With r2SCAN meta-GGA, we obtain for O6Rh3Zn in #65 a dip position in the reflection spectrum of 610 nm and a minimum reflectance of the dip of 20 %.
Calculations on CePt3 in Pm-3m with r2SCAN meta-GGA yield a dip position in the reflection spectrum of 720 nm and a minimum reflectance of the dip of 45 %.
With r²SCAN+rVV10, we obtain for Se3Ta10Te in #99 a dip position in the reflection spectrum of 420 nm and a minimum reflectance of the dip of 41 %.
Calculations on Mg4Ni3Cu in P4/mmm with r2SCAN meta-GGA yield a dip position in the reflection spectrum of 560 nm and a minimum reflectance of the dip of 54 %.